Within HSE06 hybrid DFT, Br_{Te} (site 3 of 3) in Zr5Te6 [P-3m1] (1 of 18 replaced) is found to have a density of states within about 0.4 eV of the Fermi level of 0.408 states/eV per atom.
Within GGA-PBEsol, Sc6YN7 [Immm] is found to have a density of states within about 0.4 eV of the Fermi level of 0.044 states/eV per atom, a shear modulus (Hill average) of 156.7 GPa, a Young's modulus (Hill average) of 374.6 GPa and a Poisson's ratio (Hill average) of 0.195.
Within GGA-PBEsol, Sr2TiPd3As4 [P-4m2] is found to have an elastic constant C33 of 135.5 GPa, an elastic constant C44 of 34.18 GPa and a Poisson's ratio (Hill average) of 0.351.
Bi substituting for Sn (site 2 of 3) in CaNb6Sn6 [P6/mmm] (1 in 18) was studied in SCAN+rVV10, where its density of states within about 0.4 eV of the Fermi level equals 0.460 states/eV per atom.
Within GGA-PBEsol, the (11-20) surface plane of Ca2RaAs2 [P-3m1] (12.2 Å thick) is found to have an ionization energy of 3.65 eV.
Pt_{Ir} (4-fold site) in Sn2Ir2Ba [Cmme] (1 of 12 replaced) was studied in SG4, where its density of states within about 0.4 eV of the Fermi level equals 0.613 states/eV per atom.
Hf3ZrTa4Nb4 [Cm] was studied in PET-OMat-S (machine-learned potential), where its formation energy equals 0.06 eV per atom.
Within HSE06 hybrid DFT, neutral Sn_{i} in SnCd2Si2O8 [C2/m] (26-atom simulation cell) is found to have a computed widest gap near the Fermi level of 2.936 eV and a computed gap between filled and empty levels of 2.936 eV.
The (11-20) surface plane of SnNi2Sb [P-6m2] (3.9 Å thick) was studied in GGA-PBEsol, where its work function equals 4.52 eV.
Sr3Mg2Cd2La [I4mm] was studied in GGA-PBEsol, where its volume equals 32.0 Å³ per atom.
Sb_{Ti} in Ti2ZrN4 [Cmcm] (1 of 12 replaced) was studied in r2SCAN meta-GGA, where its density of states within about 0.4 eV of the Fermi level equals 0.067 states/eV per atom.
Within r2SCAN meta-GGA, the (10-11) surface plane of ThNa2As2 [P-3m1] (6.9 Å thick) is found to have an electron affinity of 2.38 eV.
Within HISS, neutral V_{Ca} in Ni5Ca [P6/mmm] (36-atom simulation cell) is found to have a density of states within about 0.4 eV of the Fermi level of 0.230 states/eV per atom, a spin polarisation near the Fermi level of -17.88 %, a net spin moment of the cell of 21.7 μB and a largest spin moment on one atom of 0.904 μB.
Within MACE-MPA-0+D3(BJ) (machine-learned potential), Rb8SeSTe2 [P2/m] is found to have a transverse speed of sound in a polycrystal of 1.378 km/s and an elastic Debye temperature of 128.9 K.
As_{Sn} in cubic antiperovskite SnSr3O (1 of 7 replaced) was studied in BEEF-vdW (remark: doubtful: it includes the strain energy of another functional's geometry), where its substitution energy equals -0.05 eV.
Ti3Mo3Al2 [R32] was studied in EAM (force field), where its elastic constant C44 equals 76.29 GPa, its Poisson's ratio (Hill average) equals 0.326, its longitudinal speed of sound in a polycrystal equals 6.154 km/s, its transverse speed of sound in a polycrystal equals 3.129 km/s and its elastic Debye temperature equals 404.4 K.
Within PBEsol+DMFT, Zr3Nb3GeSi2 [P-62m] is found to have a largest lasting moment of a d shell in the paramagnet of 0.108 μB, a largest instantaneous moment of a d shell of 1.724 μB and a mass enhancement of the quasiparticles of 1.067.
The (101) surface plane of U2N2Te [I4/mmm] (11.0 Å thick) was studied in r2SCAN meta-GGA, where its density of states within about 0.2 eV of the Fermi level equals 0.470 states/eV per atom, its spin polarisation near the Fermi level equals 100 % and its largest spin moment on one atom equals 2.043 μB.
Within PET-OMAD-S+D3(BJ) (machine-learned potential), neutral P_{Ge} in magnesium germanium phosphide (MgGeP2) [P-4m2] (32-atom supercell, elemental reference states) is found to have a formation energy of 0.68 eV.
The (100) surface plane of Ag3Zr2 [P4/nmm] (7.0 Å thick) was studied in r2SCAN+D3(BJ)-ATM, where its work function equals 3.61 eV.
Within MS-PBEl, H_{N} (site 2 of 4) in NbTi7N8 [R-3m] (H doping level: 12.5%) is found to have a density of states within about 0.4 eV of the Fermi level of 0.376 states/eV per atom.
Within r2SCAN meta-GGA, the (010) surface plane of MoW2Ta3 [Cmmm] (6.8 Å thick) is found to have a density of states within about 0.2 eV of the Fermi level of 0.960 states/eV per atom.
The (100) surface plane of Ni2YbSi2 [I4/mmm] (5.8 Å thick) was studied in GGA-PBEsol, where its work function equals 4.09 eV.
Within DFT-LDA, Zr_{Mo} (next to 3 Se and 3 Te) in ordered MoSe1.5Te0.5 [P3m1] (1 of 8 replaced) (remark: doubtful: the moment doesn't fit the electron count, so bands are partly filled on this k-mesh) is found to have a net spin moment of the cell of 1.504 μB and a largest spin moment on one atom of 0.306 μB.
Neutral V_{Pd} (9-fold site) in PdZrMg [P31m] (27-atom simulation cell) was studied in HISS (remark: doubtful: the average over energy may be far from the value at the Fermi level itself, and can even change the other way), where its density of states within about 0.4 eV of the Fermi level equals 0.609 states/eV per atom.
Sn_{Al} (next to 6 Rh and 2 Ru) in Al6Rh5Ru [Immm] (1 of 12 replaced) was studied in r2SCAN+SOC (remark: doubtful), where its substitution energy equals 2.24 eV.
Within r2SCAN+D3(BJ), neutral Te_{i} in copper(I) telluride (Cu2Te) [C2/m] (24-atom supercell, Cu-rich conditions) is found to have a formation energy of 2.06 eV.
Within PBEsol+DMFT, YCu6O8Cl [Fm-3m] is found to have a largest lasting moment of a d shell in the paramagnet of 0.426 μB and a largest instantaneous moment of a d shell of 0.894 μB.
Al_{B} in manganese diboride (MnB2) [P6/mmm] (1 of 16 replaced) was studied in MS1, where its density of states within about 0.4 eV of the Fermi level equals 0.183 states/eV per atom, its spin polarisation near the Fermi level equals 7.54 %, its net spin moment of the cell equals 0.112 μB and its largest spin moment on one atom equals 2.754 μB.
Al_{B} in Ga3BP4 [Amm2] (1 of 4 replaced) was studied in r2SCAN meta-GGA, where its lattice constant a equals 3.733 Å, its lattice constant b equals 7.480 Å, its lattice constant c equals 10.61 Å, its mean distance from the doped site to its 4 nearest neighbours equals 2.397 Å and its change in volume per atom equals 2.937 %.
The (010) surface plane of Zn6Ni5Co [Cmmm] (5.8 Å thick) was studied in PET-OMat-S (machine-learned potential), where its surface energy equals 1.53 J/m².
Within r2SCAN+SOC, Pb_{Sn} in SnSbAs2 [R3m] (1 of 7 replaced) is found to have a density of states within about 0.4 eV of the Fermi level of 0.395 states/eV per atom.